{"compound": "Sc₅TiAs₆", "space_group": "C2/m, #12", "method": "r2SCAN+SOC", "remark": "doubtful: it includes the strain energy of another functional's geometry", "ΔEf [eV atom⁻¹]": -1.51}